Calculated properties

[SevenNet-0 (machine-learned potential)] Cr₃BP [Cmcm] (remark: doubtful: it relaxed to a cell whose proportions differ from the given one's by over 8%): cell volume per atom = 10.3 Å3/atom
[SevenNet-0 (machine-learned potential)] Mg₄ZnS₄Se [R3m]: C44 = 19.39 GPa, Poisson's ratio (Hill) = 0.316, polycrystalline P-wave velocity = 5.618 km/s, polycrystalline transverse sound velocity = 2.916 km/s, Debye temperature from elastic constants = 340.7 K
[HSE06+D3] Zr2Sn2S5Se3 [P3m1], at 8 GPa: calculated smallest valence-to-conduction band gap at the same k-point = 1.674 eV
[TASK] Cd2SiGeP3Bi [P1]: m_e* = 0.13 m_0
[MACE-MPA-0 (machine-learned potential)] YOs2GeP [I4mm] (remark: without LO-TO splitting): top zone-centre optical mode = 285 cm^-1
[N12] RbMgBiCl6 [P312], at 3 GPa: photon energy at which the absorption coefficient reaches 10 μm⁻¹ = 4.257 eV, reflectance R at λ = 589 nm = 11.02 %, RI at 589 nm = 1.994, 589 nm extinction coefficient = 0.000, RI at 193 nm = 1.238, 193 nm extinction coefficient = 0.801
[PBEsol] Na2O [I41/amd]: photon energy at which the absorption coefficient reaches 10 μm⁻¹ = 1.687 eV, reflectance R at λ = 589 nm = 13.84 %, RI at 589 nm = 1.918, 589 nm extinction coefficient = 0.624, RI at 193 nm = 1.190, 193 nm extinction coefficient = 0.569
[HSE06+D3] C₄H₁₂Br₄FeAs [F4̄3m]: density = 2.435 g/cm3, average nearest-neighbor distance ⟨d_NN⟩ = 1.411 Å, unit-cell parameter a = 11.17 Å, average nearest-neighbor distance at the 4-coordinate As site = 1.908 Å
[HSE06+D3] In2TeSe [P-6m2], P-6m2 order with 33% unlike pairs: calculated energy band gap = 0.72 eV
[PBEsol] PaRu₂In [Fm3̄m], +1.6% (001) biaxial strain: cell volume per atom = 18.2 Å3/atom
[LDA] MnSe₂ [R3̄m]: total magnetic moment per atom = 0.92 μB per atom [measured: MnSe2 (P-3m1): saturation moment per atom = 1.3 μB (monolayer, film, approximate, MBE-grown on GaSe-seeded GaAs)]
[MACE-MPA-0 (machine-learned potential)] Co₂CuAl [P4/mmm]: C44 = 122.5 GPa, Poisson's ratio (Hill) = 0.310, polycrystalline P-wave velocity = 5.751 km/s, polycrystalline transverse sound velocity = 3.016 km/s, Debye temperature from elastic constants = 444.6 K
[HSE06] CoPd₂PtTe₆ [R3̄], at 1.5 GPa: N(E) within ~0.2 eV of E_F = 0.336 states/eV per atom
[G0W0+BSE] Al₃VO₇ [R3m], lattice parameters set to Ga₃VO₇ values: binding energy of the first direct exciton = 1.994 eV, energy of the first bright exciton = 4.540 eV, 589 nm refractive index with excitonic contributions included = 1.836
[PET-OMat-S (machine-learned potential)] Ti₂Cr₂C₃ [R3̄m]: ΔH_f = -0.24 eV/atom
[MACE-MPA-0 (machine-learned potential)] Pt₅Sn₂ [P4/mmm]: C44 = 49.46 GPa, Poisson's ratio (Hill) = 0.367, polycrystalline P-wave velocity = 3.709 km/s, polycrystalline transverse sound velocity = 1.698 km/s, Debye temperature from elastic constants = 217.3 K
[PBEsol] KNdO₂ [R3̄m], +1% (101̄0) biaxial strain: unit-cell parameter a = 3.554 Å, unit-cell parameter c = 18.68 Å, density = 5.211 g/cm3, average nearest-neighbor distance ⟨d_NN⟩ = 2.475 Å, smallest first-neighbour distance of neodymium = 2.361 Å, longest Nd bond length in the first coordination shell = 2.374 Å [measured: unstrained KNdO2 (α-NaFeO2 type, R-3m): a = 3.59, c = 18.65 Å (X-ray powder diffraction), density = 5.15 g/cm³ (powder, directly measured, not X-ray density)]
[PBEsol] Rb₂LiAuH₆ [I4/mmm]: harmonic mean of the directional hole effective masses = 0.765 m_0
[r2SCAN] BaTiRuO₆ [P3̄1m], at 4.5 GPa: volume change = -6.475 %
[MS-PBEl] HfTaSTe₃ [P3m1] (remark: doubtful: it includes the strain energy of another functional's geometry): ΔH_f = -0.64 eV/atom
[PET-OMat-S (machine-learned potential)] Y₃Ge₇ [Cmmm], +3.6% (001) biaxial strain: energy difference ΔE with respect to the unstrained lattice = 18.69 meV/atom, avg. in-plane stress (+ = tension) = 3.727 GPa
[HSE06] Ba₂BiI [R3̄m]: calculated smallest valence-to-conduction band gap at the same k-point = 1.600 eV, G_VRH = 11.13 GPa, VRH-averaged elastic modulus E = 28.05 GPa, C11 = 38.08 GPa, C12 = 12.50 GPa, C13 = 12.90 GPa
[optB86b-vdW] MgSc₄Al₅ [P4/mmm], (001) plane strained biaxially by +3%, remaining dimensions unchanged: calculated energy band gap = 0.00 eV
[TPSSh] InSH [Pm], uniaxially strained by +1% along [001]: calculated energy band gap = 2.44 eV
[PBEsol] TiCoNiAl [P4₂22]: cell volume per atom = 12.2 Å3/atom
[HSE12s] Co₆InSb [P4/mmm]: total magnetic moment per atom = 1.30 μB per atom
[SCAN] CsMoTeO₆ [P312]: calculated energy band gap = 0.00 eV
[PBEsol] Hg₄SrAs₂ [R3̄m], uniaxially strained by -2.4% along [112̄0]: cell volume per atom = 24.4 Å3/atom
[PET-OMat-S (machine-learned potential)] Ni₂SSe [P4₂/mcm]: energy difference ΔE with respect to the P4̄m2 ordered configuration = -4.869 meV/atom
[r2SCAN+rVV10] Sn₂Te₃ [R3̄m], -1.5% (0001) biaxial strain (remark: doubtful: it relaxed to a cell whose proportions differ from the given one's by over 8%): calculated energy band gap = 0.00 eV
[r2SCAN] In₂Ga₃P₄Sb [Cm]: smallest first-neighbour distance of phosphorus = 2.367 Å, longest P bond length in the first coordination shell = 2.564 Å
[SevenNet-l3i5 (machine-learned potential)] Nb₄V₂Mo₃ [P3̄m1], -1% (0001) biaxial strain: energy difference ΔE with respect to the unstrained lattice = 1.570 meV/atom, avg. in-plane stress (+ = tension) = -1.541 GPa